Simulation summary

Within r2SCAN meta-GGA, a neutral Ba-on-La antisite (next to 12 La) in BaLa4 (I4/mmm) (25-atom cell) is found to have an electronic density of states near the Fermi level (within about 0.4 eV) of 1.483 states/eV per atom.
Ti2Cr2GaS8 (Imm2) was studied in SCAN+rVV10, where its electronic density of states near the Fermi level (within about 0.4 eV) equals 0.116 states/eV per atom, its spin polarization near the Fermi level equals 51.14 % and its maximum spin magnetic moment on a single atom equals 2.874 μ_B.
Aluminum replacing boron (6-fold site) in iridium boride IrB3 (#194) (sublattice concentration 1/54) was studied in mBEEF, where its electronic density of states near the Fermi level (within about 0.4 eV) equals 0.398 states/eV per atom.
Within HSE06 hybrid DFT, neutral antisite aluminum on the indium sublattice in InAlNSb (#156) (36 atoms per supercell) is found to have an electronic density of states near the Fermi level (within about 0.4 eV) of 0.171 states/eV per atom.
A neutral Pd-on-W antisite in MgWPd6 (P4/mmm) (32-atom cell) was studied in r2SCAN-L, where its electronic density of states near the Fermi level (within about 0.4 eV) equals 0.645 states/eV per atom.
Within DFT-LDA, the Ru-Ir-Co compound Ru4IrCo9 (#156) is found to have an electronic density of states near the Fermi level (within about 0.4 eV) of 1.190 states/eV per atom, a spin polarization near the Fermi level of -7.51 % and a maximum spin magnetic moment on a single atom of 1.535 μ_B.
Cu3Au-type Pt3In was studied in optB86b-vdW, where its electronic density of states near the Fermi level (within about 0.4 eV) equals 0.711 states/eV per atom.
the Mg-Ni-Ga compound MgNiGa (#189) was studied in HSE06 hybrid DFT, where its electronic density of states near the Fermi level (within about 0.4 eV) equals 0.296 states/eV per atom.
Lead replacing niobium (5-fold site) in gamma-Nb4N3 (x_Pb = 12.5%) was studied in HSE06 hybrid DFT, where its electronic density of states near the Fermi level (within about 0.4 eV) equals 0.322 states/eV per atom.
Within revTPSS, neutral antisite tin on the selenium sublattice in Sc4SnC2Se (#187) (32 atoms per supercell) is found to have an electronic density of states near the Fermi level (within about 0.4 eV) of 0.298 states/eV per atom.
Within HSE06 hybrid DFT, a neutral missing calcium atom in calcium palladium gold silicide Ca2Pd3AuSi4 (#115) (40 atoms per supercell) is found to have an electronic density of states near the Fermi level (within about 0.4 eV) of 0.397 states/eV per atom.
Within r2SCAN+SOC, zinc replacing indium (site 2 of 3) in Ca-Ag-In compound Ca2AgIn8 (#123) (sublattice concentration 1/32) is found to have an electronic density of states near the Fermi level (within about 0.4 eV) of 0.404 states/eV per atom.
Within r2SCAN meta-GGA, copper replacing palladium in Pd-Au-Al compound Pd2AuAl (#123) (sublattice concentration 1/16) is found to have an electronic density of states near the Fermi level (within about 0.4 eV) of 0.304 states/eV per atom.
Within r2SCAN+D3(BJ), Re3SnS4Te4 (#160) is found to have an electronic density of states near the Fermi level (within about 0.4 eV) of 0.396 states/eV per atom.
Within SOGGA, a substitutional rhodium atom in alpha-Sn (sublattice concentration 1/32) is found to have an electronic density of states near the Fermi level (within about 0.4 eV) of 0.241 states/eV per atom.
Neutral antisite aluminum on the cobalt sublattice (site 3 of 3) in Co-Pt-Al compound Co5PtAl6 (#65) (36 atoms per supercell) was studied in HSE06 hybrid DFT, where its electronic density of states near the Fermi level (within about 0.4 eV) equals 0.238 states/eV per atom, its spin polarization near the Fermi level equals 6.21 %, its total spin moment per cell equals 11.7 μ_B and its maximum spin magnetic moment on a single atom equals 1.401 μ_B.
the Y-Ru-Cu compound Y8RuCu2 (#12) was studied in HSE06 hybrid DFT, where its electronic density of states near the Fermi level (within about 0.4 eV) equals 0.594 states/eV per atom.
Within vdW-DF-cx, Zr5Ir3 (P63/mcm) is found to have an electronic density of states near the Fermi level (within about 0.4 eV) of 0.875 states/eV per atom.
Within r2SCAN meta-GGA, sodium replacing strontium in strontium magnesium tin germanide Sr2Mg4SnGe3 (#21) (sublattice concentration 1/6) is found to have an electronic density of states near the Fermi level (within about 0.4 eV) of 0.248 states/eV per atom.
Within DFT (PBEsol), tungsten replacing titanium (site 3 of 3) in zirconium titanium nitride Zr2Ti5N7 (#139) (x_W = 10%) is found to have an electronic density of states near the Fermi level (within about 0.4 eV) of 0.400 states/eV per atom.
Tungsten replacing niobium (site 1 of 3) in Ti-Nb compound TiNb7 (#139) (sublattice concentration 1/28) was studied in DFT (PBEsol), where its electronic density of states near the Fermi level (within about 0.4 eV) equals 1.449 states/eV per atom.
Within DFT (PBEsol), a neutral missing platinum atom (site 1 of 3) in Ca-Pt-Ag-Ga compound Ca2Pt4AgGa3 (#115) (30 atoms per supercell) is found to have an electronic density of states near the Fermi level (within about 0.4 eV) of 0.390 states/eV per atom.
Neutral antisite palladium on the nickel sublattice in Mg-Sc-Pd-Ni compound MgScPdNi (#216) (32 atoms per supercell) was studied in r2SCAN meta-GGA, where its electronic density of states near the Fermi level (within about 0.4 eV) equals 0.583 states/eV per atom.
Within r2SCAN meta-GGA, a neutral Mo-on-Ta antisite in Ta2Mo3 (I4/mmm) (25-atom cell) is found to have an electronic density of states near the Fermi level (within about 0.4 eV) of 0.495 states/eV per atom.